[PBEsol] Sr2MoWO6 (P-1): lowest Γ-point phonon frequency excluding acoustic modes (imaginary reported as negative) = 13.73 1/cm
[PET-MAD-S 1.6 (machine-learned potential)] orthorhombic ordered CsCl0.2I0.8 (Immm, no. 71): bulk modulus B0 = 9 GPa
[SOGGA] orthorhombic Cd3Cu (Pmm2, no. 25): volume per atom = 17.8 Å3/atom
[r2SCAN] trigonal Ti2W3C2N3 (P3m1, no. 156): density = 11.64 g/cm³, avg. NN distance rNN = 2.153 angstrom, lattice parameter a = 2.893 angstrom, cell parameter along the c axis = 14.04 angstrom, mean Ti-site bond distance (CN = 6) = 2.214 angstrom